DFT results

Mo₆BaTe₆ [No. 174] / r2SCAN+rVV10 / reflectance (λ = 450 nm): 46 % / reflectance (λ = 550 nm): 42 % / reflectance (λ = 633 nm): 40 % / reflectance (λ = 650 nm): 40 %
Al₂RhFe [No. 123] / r²SCAN / reflectance (λ = 450 nm): 42 % / reflectance (λ = 550 nm): 55 % / reflectance (λ = 633 nm): 63 % / reflectance (λ = 650 nm): 63 %
AlMg₂La [No. 63] / r²SCAN / reflectance (λ = 450 nm): 66 % / reflectance (λ = 550 nm): 64 % / reflectance (λ = 633 nm): 65 % / reflectance (λ = 650 nm): 65 %
Rh₄DyB₄ [No. 137] / r²SCAN / reflectance (λ = 450 nm): 53 % / reflectance (λ = 550 nm): 51 % / reflectance (λ = 633 nm): 53 % / reflectance (λ = 650 nm): 55 %